First-principles data

Formula, Space group, Case, Theory, Remark, Result
amorphous gallium zinc oxide with an atomic Ga:Zn ratio of 2:1, -, "Zn atom (with a share of the trapped electrons; neighbours O at 1.98, 2.04 and 2.09 Å; nearest metal Ga at 2.35 Å; 1.25 Å from the defect) at an O vacancy with one H 4.1 Å away (charge -1; as H on metal; the missing O was bonded to 2 Ga and 1 Zn; the metals nearest to the vacant site are Zn at 1.3 Å, Ga at 1.4 Å, Ga at 2.5 Å, Ga at 3.3 Å and Ga at 3.7 Å)", LAK ΔSCF on r²SCAN geometries, "not checked against measurements; a learned potential made the glass; metals trap two of the electrons; includes a lasting rearrangement of the glass; without the cell's charged background, about 0.2 eV higher per unit of positive charge", "Zn 2p chemical shift in binding energy, referenced to the average of all Zn sites in the defect-free film -0.67 eV"
Ti(CH₂)Cl₃ + H₂ abstraction channel of the gas-phase H + Ti(CH₃)Cl₃ reaction, -, -, ωB97X-D3(BJ), -, R_C–H (reacting bond in reactant 1) 1.10 angstrom; C–H Mayer bond order in the first reactant (reacting bond) 0.91; Hirshfeld charge of Ti in the first reactant 0.45 e; Hirshfeld charge of C in the first reactant -0.24 e
breakdown of CH₂CCC already adsorbed on Co/Si-terminated CoSi₂(110) into CH₂C* and C2*, -, -, rev-vdW-DF2, "the barrier may be too low, as DFT didn't follow the whole path", "transition-state C–C bond length for the bond being broken 2.31 angstrom; imaginary frequency of the transition state (magnitude, rigid slab) 267 cm-1; net QTAIM charge on the adsorbate in the transition state -2.48 e; ZPE correction to the forward barrier -0.08 eV"
AlAs, F4̄3m, "decohesion between adjacent (111) planes, cut between atomic planes 2.46 Å apart, with Al outermost on one side and As on the other", r2SCAN, not checked against measurements; may depend on the slab's thickness, "relaxed W_sep (1×1 cell, total for the two surfaces) 3.05 J/m²; unrelaxed work of separation (both surfaces combined) 3.14 J/m²; unrelaxed work of separation per bond broken 2.74 eV"
alpha-Al₂O₃, R3̄c, C_{Al}, r2SCAN, this charge state isn't settled, Bader charge of the C atom in charge state -1 0.77 e
an N vacancy near the interface of Si3N4 on the polar faces of Al0.25Ga0.75N, -, "3.9 Å into the Al0.25Ga0.75N from interface 1, the metal face, (0001), of Al0.25Ga0.75N against Si3N4", HISS, one site in one model; shallow levels aren't counted, "stable defect charge at EF − EV = 0, with EV that of Al₀.₂₅Ga₀.₇₅N 3 e; most stable defect charge when the Fermi energy is at the bottom of the Al₀.₂₅Ga₀.₇₅N conduction band -1 e"
SiHI2 adsorbed on Si-terminated Mo3Si(110) precovered with 17.7 Mo per nm², -, 1.35 nm² cell, rev-vdW-DF2, an adsorbed state may be short-lived, "d_min(I–Mo), adsorbate I to surface Mo 2.82 angstrom; d_min(Si–Mo), adsorbate Si to surface Mo 2.50 angstrom; intramolecular I–Si bond length of the adsorbed species 2.65 angstrom; intramolecular Si–H bond length of the adsorbed species 1.50 angstrom"
amorphous InGaZnO₄ quenched at 3 K/ps, -, nearest metal to an H on metal at an O vacancy holding one H (charge -1; with two electrons trapped on metals), HSE06 ΔSCF on r²SCAN geometries, "not checked against measurements; a learned potential made the glass; without the cell's charged background, about 0.2 eV higher per unit of positive charge; some sites may ionize in a larger cell; some sites include a lasting rearrangement of the glass; most sites are probably less stable than at charge +1", "mean Zn 2p core-level binding-energy shift over 14 Zn sites (relative to the Zn mean in the defect-free film) 0.02 eV; minimum Zn 2p core-level binding-energy shift over 14 Zn sites (relative to the Zn mean in the defect-free film) -0.49 eV; shift in Zn 2p core-electron binding energy (ΔCEBE) from the Zn average of the film without defects, maximum of 14 zinc sites 0.24 eV; site-averaged zinc 2p core-electron binding energy shift (ΔCEBE) for the 11 sites bonded to 3 oxygen and 1 hydrogen atoms, relative to the zinc mean in the defect-free film 0.08 eV; site-averaged zinc 2p core-electron binding energy shift (ΔCEBE) for the 3 sites bonded to 4 oxygen and 1 hydrogen atoms, relative to the zinc mean in the defect-free film -0.20 eV"
aqueous-phase reaction of SiF₃-OH with H₃PO₄ and H₃O⁺ that breaks the Si–O bond, -, "3 further explicit waters, etchant at 1 mol/L, its parts already together, associative path", LC-ωPBE-D3(BJ)/SMD//B3LYP-D4, this method missed its lab check, "complexation free energy at 25 °C (reactant complex minus separated reactants) 29.7 kJ mol⁻¹; G_rel of the 1st TS (forming Si–O bond, 25 °C, zero at separated reactants) 40.4 kJ mol⁻¹; Gibbs energy change from the separated reactants to the first intermediate (adduct) at 25 °C 11.6 kJ mol⁻¹; G(TS2) − G(separated reactants) for H transfer at 25 °C 38.9 kJ mol⁻¹; ΔG(IM2) relative to isolated reactants (adduct, T = 25 °C) 24.9 kJ mol⁻¹; Gibbs energy of the third activated complex (breaking of the Si-O bond and transfer of H) minus that of the separated reactants at 25 °C 59.4 kJ mol⁻¹"
gaseous TiCp(OH), -, name: (cyclopentadienyl)(hydroxo)titanium, binary-encounter-Bethe (BEB) theory on G0W0 levels//ωB97X-D3(BJ), not checked against measurements, total electron-impact ionization cross section at 50 eV 17.7 Å²; total electron-impact ionization cross section at 70 eV 18.6 Å²; total electron-impact ionization cross section at 100 eV 18.2 Å²; total electron-impact ionization cross section at 200 eV 14.6 Å²; total electron-impact ionization cross section at 500 eV 8.67 Å²; total electron-impact ionization cross section at 1000 eV 5.28 Å²
HfO₂/SiO₂/strained-Si₀.₇₅Ge₀.₂₅(001) stack (Si in-plane lattice parameter), -, added P atom (bonded to 4 Si at 2.33 to 2.37 Å; 3.2 Å into the Si0.75Ge0.25 from the Si0.75Ge0.25/SiO2 interface at the channel's upper face) at P on Si's site with added H (charge 0; 1.9 Å into the Si0.75Ge0.25 from the Si0.75Ge0.25/SiO2 interface at the channel's upper face) in a stack, PBEsol ΔSCF on HSE06 geometries, atoms' shifts narrowly missed their lab check; one small model of the interface; the alloy is an ordered stand-in, "phosphorus 2p3/2 core-electron binding energy (ref. Si₀.₇₅Ge₀.₂₅ VBM, single-line experimental calibration) 129.86 eV"
the gas-phase dissociative electron attachment e⁻ + Te(NH2)(NHtBu) → Te(NH2)⁻ + NHtBu, -, -, B2GP-PLYP-D3(BJ)//ωB97X-D3(BJ), not checked against measurements, reaction threshold energy from thermochemistry at 0 K 0.64 eV
non-crystalline In–Ga–Zn oxide with [In]:[Ga]:[Zn] = 2:3:1, -, "O atom (bonded to 4 In at 2.11 to 2.32 Å), defect-free, quenched sample 5", r²SCAN with semicore states, such values missed their lab check; a learned potential made the glass, C_Q(¹⁷O) 4.42 MHz
Rh, Fm3̄m, Os_{Rh}, r2SCAN, -, "Os Bader charge 0.19 e; Os site moment, m(Os) 0 μ_B; V_rel 0.2 Å³; d_min(Os-Rh) 2.67 angstrom"
"Si-substituted cubic BN (F-43m) ([Si] = 2.7×10²¹ cm⁻³, 3.12% of N sites)", -, "periodic array of neutral dopants, at the undoped r2SCAN lattice, site symmetry 3m, no spin-orbit coupling", HSE06 on r²SCAN geometries, not checked against measurements, calculated host Eg without dopants 5.785 eV
α-cristobalite SiO₂(101) surface with a coverage of 4.9 Cl/nm², -, "etch step (*O)2SiCl2 + HF(g) → (*O)SiCl2F + *OH (HF breaking the Si-O back bond; once the site has reacted with 1 HCl), 1.63 nm² cell", transition-state theory on RPBE//r²SCAN+rVV10, r2SCAN+rVV10 missed its lab check on barriers, log10 of the rate of passage through the TS in s⁻¹ per free site from the gas-phase reactant at 1 Torr and 25 °C -23.7; log10 of the rate of passage through the TS in s⁻¹ per free site from the gas-phase reactant at 1 Torr and 250 °C -12.6; log10 of the rate of passage through the TS in s⁻¹ per free site from the gas-phase reactant at 1 Torr and 600 °C -6.7
"chlorinated rutile TiO2(110), with 2.6 terminal Cl and 2.6 bridging Cl per nm²", -, "surface Cl atom (bonded to Cl and Ti; 0.1 Å above the adsorbate-free surface's top heavy atom) beside reacted F2 (split into 2 × F (on Ti)), coverage 0.87 per nm²", PBEsol ΔSCF on r²SCAN+rVV10 geometries, "its lab check passed, but had no case like this; other products may be lower; less sure, as electrons probably drifted into a level that the hole pulls down", "Cl 2p3/2 core-level binding energy (CLBE, from the surface's pre-adsorption vacuum level, aligned to one measured peak) 206.25 eV"
monoclinic ZrO2, P21/c, "vanadium (V, which isn't a vacancy) on Zr's site, charge -2, spin 3/2, about C1 symmetry, nucleus: Zr with 7 O at 2.03 to 2.28 Å, 3.14 Å from the atom with the most spin", HSE06, not checked against measurements, e²qQ/h (⁹¹Zr) -24.5 MHz; ηQ 0.35
bare Mo(110), -, "band of the C-H stretch of CH bonded to two C and Mo (2 modes per cell) at the reacting site after the step C5H5* → C5H4* + H* (earlier: Cp is adsorbed alone), 1.1 nm² cell", r²SCAN+rVV10, not checked against measurements; the product may have lower forms, absolute IR intensity A per cell (E-field perpendicular to the surface) 0.0 km/mol
zinc-blende GaP, -, "Cd_{Ga}–Mg_{Ga} complex, charge -1, spin 1/2, about Cs symmetry, nucleus: P with 2 Ga at 2.30 to 2.31 Å, 1 Mg at 2.49 Å and 1 Cd at 2.52 Å, with the most spin", r²SCAN on HSE06 geometries, the isotropic part lacks core polarization, "³¹P Fermi contact hyperfine constant 94.2 MHz; anisotropic part of the ³¹P hyperfine tensor, (A∥ − a_iso)/2 101 MHz"
rock-salt MgO with 4 Be for Mg in 16 formula units, -, "one quasi-random cell, (001) film clamped to the lattice of NbN, space group P1, pseudocubic axes a ≤ b", r²SCAN+rVV10, not checked against measurements; the rock-salt cell is far from its ideal form; the film keeps a shear from its dopants' order, length of lattice vector a 4.391 angstrom; cell length b 4.399 angstrom; c-axis lattice constant 3.904 angstrom
the reaction RhF5* → RhF4* + F* on Si-terminated MnP-type RhSi(011) (axes b < a < c) precovered with 7.6 F per nm², -, 1.58 nm² cell, optB88-vdW//rev-vdW-DF2, "this method puts whole depositions too far uphill; the surface itself rearranges; the layer rearranges into a higher form than its reference, and a lower one may exist; an adsorbed state may be short-lived; the search may have missed a lower arrangement of the layer", ΔEr (each adsorbed species calculated separately) -3.38 eV
diamond-cubic Ge, -, "B_{Ge}–N_{Ge} complex, net spin 2 μB at charge -2 and 1 μB at charge -3", r2SCAN, "one charge is never the lowest (negative U); the spin is unsure; a lower electronic state was found; it has rearranged away from the named sites; the pair isn't bound at some charges; one charge would lose its carrier to a band; from an extrapolated curve; such barriers missed their lab check, and real ones can be far lower", "non-radiative electron-capture barrier by Marcus theory, starting from charge state -2 0.02 eV; classical hole-capture energy barrier from the crossing of the configuration-coordinate curves, initial charge -3 0.94 eV; non-radiative hole-capture barrier by Marcus theory, starting from charge state -3 0.52 eV"
2H-AlN, -, "Mn_{Al}, charge +2, spin 1, about C3v symmetry, nucleus: Al with 4 N at 1.86 to 1.98 Å, 3.15 Å from the atom with the most spin, mean of 6 alike", HSE06, the isotropic part lacks core polarization, ²⁷Al Fermi contact coupling A_iso 7.59 MHz; axial part b of the aluminum-27 hyperfine interaction (A∥ = A_iso + 2b) 0.99 MHz